First-principles data

When a surface O atom (bonded to 2 Zr, and to Hf of the adsorbate; 0.4 Å below the adsorbate-free surface's top heavy atom) beside the adsorbed product of the step O-H* + O-Hf(NEtMe)3* → (O)2Hf(NEtMe)2* + HNEtMe (earlier: Hf(NEtMe)4 binds at O-H and loses NEtMe as HNEtMe) on hydroxylated monoclinic ZrO2(-111), with 4.5 bridging OH per nm² (coverage 0.75 per nm²) is calculated with r2SCAN ΔSCF on r2SCAN+rVV10 geometries (remark: its lab check passed, but had no case like this; the product may have lower forms), the O 1s binding energy (referenced to the vacuum level of the adsorbate-free surface, calibrated to one measured line) is 534.21 eV, the ΔEB(O 1s) relative to the substrate line is -0.45 eV, the ΔBE_initial(O 1s) vs. substrate peak is -0.52 eV and the ΔBE_final(O 1s) vs. substrate peak is 0.07 eV.
We ran PBEsol ΔSCF on r2SCAN+rVV10 geometries on a surface O atom (bonded to H and Si, and to Al of the adsorbate; donating an H bond to O; 0.9 Å below the adsorbate-free surface's top heavy atom) beside the adsorbed product of the step O-H* + AlMe2(OiPr) → O-AlMe(OiPr)* + CH4 on non-crystalline SiO2 carrying 4.1 OH per nm² of surface (adsorbed at a surface density of 0.69 × 10¹⁴ per cm²) (remark: its lab check passed, but had no case like this; one small patch, and a learned potential made the glass; the surface is metastable, as it has a lower form; the product may have lower forms) and found that its O 1s binding energy (referenced to the vacuum level of the adsorbate-free surface, calibrated to one measured line) is 539.64 eV and its ΔEB(O 1s) relative to the substrate line is 1.48 eV.
We ran HSE06 ΔSCF on r2SCAN+rVV10 geometries on a surface O atom (bonded to 4 La; 1.1 Å below the adsorbate-free surface's top heavy atom) beside reacted SiHCl3 (split into Cl2HSi (on La and O) and Cl (on La)) on bare (0001)-oriented slab of hexagonal La2O3 (adsorbed at a surface density of 0.83 × 10¹⁴ per cm²) (remark: its lab check passed, but had no case like this; other products may be lower; a little less sure, as it converged slowly) and found that its O 1s binding energy (referenced to the vacuum level of the adsorbate-free surface, calibrated to one measured line) is 532.91 eV.
When a surface O atom (bonded to H and 3 Ta; 2.6 Å below the adsorbate-free surface's top heavy atom) beside the adsorbed product of the step O-H* + O-Ta(NtBu)(NEt2)2* → (O)2Ta(NtBu)(NEt2)* + HNEt2 (earlier: Ta(NtBu)(NEt2)3 binds at O-H and loses NEt2 as HNEt2) on non-crystalline Ta2O5 carrying 4.7 OH per nm² of surface (adsorbed at a surface density of 0.79 × 10¹⁴ per cm²) is calculated with HSE06 ΔSCF on r2SCAN+rVV10 geometries (remark: its lab check passed, but had no case like this; one small patch, and a learned potential made the glass; the surface is metastable, as it has a lower form; the product may have lower forms), the O 1s binding energy (referenced to the vacuum level of the adsorbate-free surface, calibrated to one measured line) is 536.70 eV and the ΔEB(O 1s) relative to the substrate line is 1.39 eV.
We ran PBEsol ΔSCF on r2SCAN geometries on an O atom (bonded to 3 Hf at 2.06 to 2.36 Å and 1 Ti at 2.26 Å; 3.9 Å from the defect's centre; 3.1 Å into the monoclinic HfO2(001) from the electrode's outer plane) at Cl on C's site (0.8 Å into the electrode from the electrode's outer plane) in a stack of monoclinic HfO2(001) between Ti3AlC(001) electrodes (remark: atoms' shifts narrowly missed their lab check; one small model of the interface; includes a wider rearrangement of the stack; the stack's own moments are left out; the oxide's binding energies are probably too high) and found that its O 1s core-electron binding energy (CEBE) from the Fermi level, with one-line calibration to experiment is 531.64 eV.
We ran RPBE ΔSCF on r2SCAN+rVV10 geometries on an O atom (in OH; bonded to H, and to 4 Cu of the surface) of the adsorbed product of the step H2O → OH* + H* (H2O dissociates at a bond to H) on bare Cu(100) (coverage 0.99 per nm²) (remark: the product may have lower forms) and found that its EB(O 1s) (EF = 0, calibrated to one experimental line) is 531.39 eV.
We ran HSE06 ΔSCF on r2SCAN+rVV10 geometries on an O atom (in a molecule with no bond to the surface; bonded to C; one of 2 alike) of intact adsorbed CoCp(CO)2 on non-crystalline InGaZnO4 carrying 6.9 OH per nm² of surface (adsorbed at a surface density of 0.86 × 10¹⁴ per cm²) (remark: its lab check passed, but had no case like this; one small patch, and a learned potential made the glass; the surface is metastable, as it has a lower form) and found that its O 1s binding energy (referenced to the vacuum level of the adsorbate-free surface, calibrated to one measured line) is 538.74 eV and its ΔEB(O 1s) relative to the substrate line is 4.20 eV.
When an O atom (bonded to 2 H, and to 2 Hf of the surface; donating an H bond to O) of intact adsorbed H2O on pristine monoclinic HfO2(001) (adsorbed at a surface density of 0.95 × 10¹⁴ per cm²) is calculated with HSE06 ΔSCF on r2SCAN+rVV10 geometries (remark: its lab check passed, but had no case like this; the surface is metastable, as it has a lower form; at best metastable, as a reacted form is lower), the O 1s binding energy (referenced to the vacuum level of the adsorbate-free surface, calibrated to one measured line) is 539.94 eV and the ΔEB(O 1s) relative to the substrate line is 3.90 eV.
We ran HSE06 ΔSCF on r2SCAN+rVV10 geometries on a surface O atom (bonded to 2 Al, and to Al of the adsorbate; level with the adsorbate-free surface's top heavy atom; one of 2 alike) beside the adsorbed product of the step (O)2AlCl* + H2O → (O)2Al(OH)* + HCl (earlier: AlCl3 monomer binds at O-H and loses Cl as HCl, then the grafted group loses Cl as HCl to another O-H) on hydroxylated α-Al2O3(0001), with 15.3 bridging OH per nm² (coverage 0.73 per nm²) (remark: its lab check passed, but had no case like this; the product may have lower forms) and found that its O 1s binding energy (referenced to the vacuum level of the adsorbate-free surface, calibrated to one measured line) is 534.02 eV and its ΔEB(O 1s) relative to the substrate line is -0.14 eV.
We ran r2SCAN ΔSCF on an O atom (bonded to 2 Hf at 1.99 to 2.11 Å and 2 Zr at 2.14 to 2.82 Å; 3.3 Å from the defect's centre; 3.9 Å into the orthorhombic Hf0.5Zr0.5O2 from the electrode's outer plane that the polarization points towards) at N on O's site (1.5 Å outside the electrode's outer plane that the polarization points towards) in a stack of orthorhombic Hf0.5Zr0.5O2 between TiN(111) electrodes with 5.6 more O per nm² (remark: atoms' shifts narrowly missed their lab check; one small model of the interface; the oxide has a head-to-head domain wall; the oxide's binding energies are probably too high) and found that its O 1s core-electron binding energy (CEBE) from the Fermi level, with one-line calibration to experiment is 531.46 eV.
We ran HSE06 ΔSCF on r2SCAN+rVV10 geometries on a surface O atom (bonded to H and 3 Cu; 0.1 Å below the adsorbate-free surface's top heavy atom) beside reacted HF (split into F (on Cu) and H (on O)) on bare Cu2O(111) (coverage 0.81 per nm²) (remark: its lab check passed, but had no case like this; another termination may be more stable; the surface is metastable, as it has a lower form; includes a rearrangement of the slab; other products may be lower) and found that its O 1s binding energy (referenced to the vacuum level of the adsorbate-free surface, calibrated to one measured line) is 537.90 eV and its ΔEB(O 1s) relative to the substrate line is 2.23 eV.
When a surface O atom (bonded to H and Al; accepting an H bond from O; level with the adsorbate-free surface's top heavy atom) beside intact adsorbed AlCl3 on OH/H2O-terminated AlN(0001) (3:1, one adsorbate on each top Al atom) (adsorbed at a surface density of 1.00 × 10¹⁴ per cm²) is calculated with HSE06 ΔSCF on r2SCAN+rVV10 geometries (remark: its lab check passed, but had no case like this; the slab has an unscreened polarization field; the surface is metastable, as it has a lower form; the slab's own field lowers the top's lines by roughly 0.55 eV against the substrate's; a bond of the surface opens), the O 1s binding energy (referenced to the vacuum level of the adsorbate-free surface, calibrated to one measured line) is 536.32 eV.
When a surface O atom (bonded to H and 2 Pt; 0.5 Å above the adsorbate-free surface's top heavy atom) beside the adsorbed product of the step RuCp2 → C10H9Ru* + H* (RuCp2 dissociates at a C-H bond of a ring) on Pt(111), with a quarter layer of O in fcc hollows (2×2) (coverage 0.94 per nm²) is calculated with PBEsol ΔSCF on r2SCAN+rVV10 geometries (remark: its lab check passed, but had no case like this; the program warned about the relaxation's electronic state; the product may have lower forms), the EB(O 1s) (EF = 0, calibrated to one experimental line) is 530.28 eV.
We ran HSE06 ΔSCF on r2SCAN+rVV10 geometries on an O atom (bonded to Mo, and to Y of the surface) of intact adsorbed MoO2Cl2 on pristine bixbyite-type Y2O3(111) (adsorbed at a surface density of 0.52 × 10¹⁴ per cm²) (remark: its lab check passed, but had no case like this; partly dissociated, with a bond stretched by over 18%; at best metastable, as a reacted form is lower; less sure, as electrons probably drifted into a level that the hole pulls down) and found that its O 1s binding energy (referenced to the vacuum level of the adsorbate-free surface, calibrated to one measured line) is 535.97 eV and its ΔEB(O 1s) relative to the substrate line is 2.22 eV.
We ran r2SCAN ΔSCF on r2SCAN+rVV10 geometries on an O atom (bonded to H, and to Ti of the surface) of intact adsorbed OH on TiN(111) with a complete NH monolayer at the would-be N positions (adsorbed at a surface density of 1.08 × 10¹⁴ per cm²) (remark: its lab check passed, but had no case like this; an idealized termination; a bond of the surface opens) and found that its EB(O 1s) (EF = 0, calibrated to one experimental line) is 532.46 eV.
When an O atom (bonded to 3 Zr at 2.02 to 2.12 Å; 3.5 Å from the defect's centre; 4.2 Å into the monoclinic ZrO2(010) from the electrode's outer plane) at interstitial F (2.1 Å into the monoclinic ZrO2(010) from the electrode's outer plane) in a stack of TiN(001)/m-ZrO2(010)/TiN(001) stack with 5.5 extra O atoms per nm² is calculated with r2SCAN ΔSCF (remark: atoms' shifts narrowly missed their lab check; one small model of the interface; includes a wider rearrangement of the stack; the oxide's binding energies are probably too high), the O 1s core-electron binding energy (CEBE) from the Fermi level, with one-line calibration to experiment is 530.34 eV.